Computed values

When PbAl$_2$ZrO$_6$ (lead aluminum zirconium oxide) in No. 123 is calculated with MACE-MPA-0+D3(BJ) (machine-learned potential), the bulk modulus K is 180 GPa.
When TiBiRu$_2$O$_6$ (titanium bismuth ruthenium oxide) in No. 146 (+3% biaxial strain in the (11-20) plane) is calculated with DFT-PBEsol, the total magnetic moment per atom is 0.09 μ_B/atom.
We ran DFT-r2SCAN on LiGaTe2 in R3m and found that its V/N is 29.9 Å³/atom.
When LaNiCoGe$_2$ (lanthanum nickel cobalt germanide) in No. 119 is calculated with PET-OMat-S (machine-learned potential), the E$_{form}$ is -0.62 eV/atom.